Simulation summary

AlVO4 in P63mc
functional: DFT (PBE)
density ρ: 1.826 g/cm³
⟨dNN⟩: 1.720 Å
unit cell dimension a: 5.675 Å
c lattice constant: 9.256 Å
avg. NN distance at the V site (4 neighbors): 1.711 Å

51R-SiC, uniaxially strained by +1.5% along [0001]
functional: r2SCAN+rVV10
CBM effective mass: 0.48 m_0
experiment: unstrained SiC (alpha, wurtzite, P63mc): electron mass 0.6 m_e (300 K)

AlY2Sc2N5 in R3m
functional: PET-OMAD-S+D3(BJ) (machine-learned potential)
volume per atom: 11.5 Å^3/atom

NiCoLa2S6 in R-3
functional: DFT (PBE)
total magnetic moment per atom: 0.10 Bohr magnetons per atom

zinc blende GaN in F-43m
functional: PET-MAD-S 1.6 (machine-learned potential)
bulk modulus: 189 GPa
experiment: GaN (P63mc): bulk modulus 180 GPa

In4Cu in I4/mmm
functional: PET-OMAD-S (machine-learned potential)
formation energy: 0.06 eV per atom

ordered W0.75Mo0.25O3 in P4mm, +1.6% (001) biaxial strain
functional: PET-OMat-S (machine-learned potential)
strain-induced change in total energy: 10.33 meV atom⁻¹
average in-plane stress (σxx + σyy)/2 (tensile > 0): 7.431 GPa

tetragonal NbKO3, uniaxially strained by +2% along [100]
functional: DFT (PBEsol)
strain-induced change in total energy: 4.917 meV atom⁻¹
uniaxial stress σ (positive in tension): 6.503 GPa